VHf2Te6 (space group C2/m) / rVV10 / bulk modulus K: 29 GPa
Ni15CoFe4 (space group P4/mmm) / SevenNet-l3i5 (machine-learned potential) / elastic stiffness coefficient c44: 121.1 GPa / ν_H: 0.312 / longitudinal wave speed c_L in a polycrystal: 5.935 km s⁻¹ / polycrystalline transverse sound velocity: 3.099 km s⁻¹ / elastic-constant Debye temperature T_D: 464.2 K
SnGe5SeTe5 (space group Cm), +3% uniaxial strain along [001] / HSE06 (remark: doubtful: the cells may differ in a second way, such as a distortion that only some of them made, so their differences needn't come from the stated change) / calculated electronic band gap: 0.78 eV
IrNiAg3Ru2 (space group Cm) / HSE06 / magnetization M: 0.60 μ_B/atom
BeMnSe2 (space group I-42d) / LDA / ΔH_f: -0.41 eV per atom
AlHg7 (space group Fm-3m) / HISS / calculated electronic band gap: 0.00 eV
Cu2ZnSnS4 (space group I-4), at 4 GPa / r²SCAN0 / calculated electronic band gap: 2.49 eV
Ru3Mn8Nb (space group P3m1) / PBEsol / volume: 11.7 Å3/atom
TiIr4Ge3 (space group I4/mmm) / r²SCAN / calculated electronic band gap: 0.00 eV
HgSiSbAs (space group I2_12_12_1) / PET-MAD-S 1.6 (machine-learned potential) / polycrystalline shear modulus in the Voigt-Reuss-Hill approximation: 27.19 GPa / Young's modulus (Voigt–Reuss–Hill average): 70.50 GPa / ν_H: 0.296 / longitudinal wave speed c_L in a polycrystal: 3.803 km s⁻¹ / polycrystalline transverse sound velocity: 2.046 km s⁻¹ / elastic-constant Debye temperature T_D: 226.2 K
Ta2O5 (tantalum pentoxide) (space group C2/m), (010) biaxial strain, ε_∥ = -2.25%, ε_⊥ = 0 / PBEsol / electron effective mass: 0.69 mₑ
InGaAl4As4P2 (space group Cm), on the lattice of InGaAl4Sb4P2 / HSE06 / calculated electronic band gap: 1.02 eV
CaSrB4C4 (space group P4/nbm) / LDA / calculated electronic band gap: 0.36 eV
Co2RuNi2Al5 (space group P4mm), -3% uniaxial strain along [001] / PBEsol / mean ε_trans: 0.878 %
Hf3Si5C8 (space group P3m1) / HSE06 (remark: doubtful: it includes the strain energy of another functional's geometry) / ΔH_f: -0.10 eV per atom
WAlInO6 (space group P-31c), (11-20)-plane biaxial strain: +1.2% / r²SCAN / volume: 11.2 Å3/atom
ReFeAl (space group I4mm) / LDA / density of electronic states g(E) within roughly 0.2 eV on either side of the Fermi level: 0.901 states/eV per atom / mean Fermi speed: 1.751 10⁵ m/s
Pt3Fe5 (space group I-4m2) / r²SCAN / magnetization M: 1.97 μ_B/atom
La2SiO5 (lanthanum oxyorthosilicate) (space group C2/c), (001)-plane biaxial strain: +1.5% / r²SCAN / volume: 16.6 Å3/atom
TiHfGe2O8 (space group C2/m), keeping the HfSnGe2O8 lattice / PBEsol+U / calculated electronic band gap: 1.22 eV
W3TaSe6Te2 (space group P-6m2) / r²SCAN+D3(BJ) / ΔH_f: -0.50 eV per atom
Zr3TiSe4 (space group Fdd2), -0.8% biaxial strain in the (100) plane / r²SCAN / volume: 19.2 Å3/atom
Ag3V (space group P6_3/mmc) / LDA (remark: doubtful: it includes the strain energy of another functional's geometry) / ΔH_f: 0.39 eV per atom
ScPt2Co (space group P4/mmm) / vdW-DF2 / magnetization M: 0.39 μ_B/atom